{"compound": "PtGeS4", "space_group": "P2/m", "method": "HSE06", "theoretical monolayer energy gap [eV]": 2.07}
{"compound": "CsHg5Cl11", "space_group": "C2/m, monoclinic", "method": "r2SCAN+rVV10", "electron affinity of the monolayer [eV]": 3.97, "single-layer thickness (outermost atoms, center to center) [Å]": 6.32, "interlayer spacing in the crystal [Å]": 6.99, "shortest interatomic distance between layers [Å]": 3.10}
{"compound": "lead zirconate (PbZrO3)", "space_group": "Cm, monoclinic", "system": "(010)-oriented surface, Pb2O2 termination above O, from the bulk band edges", "method": "r²SCAN", "valence band maximum below the vacuum level [eV]": 5.39}
{"compound": "low quartz (silica)", "system": "C_Si–F_O complex", "method": "HSE06", "remark": "the host may rearrange around F_O(0)", "complex binding energy (C_Si^{0} + F_O^{0} → (C_Si-F_O)^{0}, energy cost of separating the pair) [eV]": 2.47}
{"compound": "MgTeO4", "space_group": "P2/c, monoclinic", "system": "Cl_O, Wyckoff position 4g (0.24, 0.12, 0.59), in equilibrium with the host's decomposition products", "method": "r2SCAN with HSE06 band edges", "remark": "further charges may be stable", "formation energy at the VBM for charge state +1 [eV]": 0.71, "formation energy at the VBM for charge state -1 [eV]": 7.58}
{"compound": "SrTiO3", "space_group": "Imma", "system": "(011) surface, ending in SrO (out of SrO2) over O, from the bulk band edges", "method": "r²SCAN", "electron affinity χ [eV]": 2.78, "expt.": "SrTiO3 (Pm-3m): electron affinity = 3.9 eV"}
{"compound": "hafnium disulfide (HfS2)", "space_group": "P63/mmc, hexagonal", "system": "P_S", "method": "r2SCAN+rVV10 with HSE06 band edges", "ZPL (e⁻ capture at q = 0) [eV]": 1.13, "lattice reorganization energy λ (e⁻ capture, initial q = 0) [eV]": 0.53, "mean energy of the phonons coupled to electron capture by a center of charge 0 [meV]": 25, "lower bound on the Huang–Rhys factor S for electron capture in charge state 0": 21.1, "classical barrier for nonradiative electron capture in the 0 charge state [eV]": 0.17, "free-to-bound emission peak (radiative electron capture, initial q = 0) [eV]": 0.60}
{"compound": "NbN1−xSx (x = 0.767)", "space_group": "P-6m2, hexagonal", "system": "random solid solution", "method": "r²SCAN", "mixing enthalpy ΔH_mix [meV atom⁻¹]": 130.5, "symmetric Margules parameter W [eV per shared site]": 1.459, "calculated density [g/cm^3]": 6.86, "relative volume deviation from Vegard's law [%]": 1.4}
{"compound": "wolframite-type MgWO4", "space_group": "P2/c", "system": "(110) surface, ending in 2 O over MgW, from the bulk band edges", "method": "HSE06", "valence band maximum below the vacuum level [eV]": 8.45}
{"compound": "VS", "space_group": "Cmcm", "system": "(100) surface, ending in S over V", "method": "r²SCAN", "filled surface-state level above E_v [eV]": 0.10, "lowest empty surface level below the bottom of the conduction band [eV]": 0.46, "azimuthally averaged tensile surface stress [N/m]": 0.6}
{"compound": "(20-1)-oriented monoclinic gallium oxide surface", "system": "Ga termination above O, from the bulk band edges", "method": "HSE06", "valence band maximum below the vacuum level [eV]": 9.18}
{"compound": "Zn2SeS", "space_group": "P-4m2", "system": "interstitial Se", "method": "HSE06", "(+2/+1) charge transition level above the VBM [eV]": 0.32, "(+2/+1) charge transition level below the CBM [eV]": 2.44, "(+1/0) charge transition level above the VBM [eV]": 0.56, "(+1/0) charge transition level below the CBM [eV]": 2.20}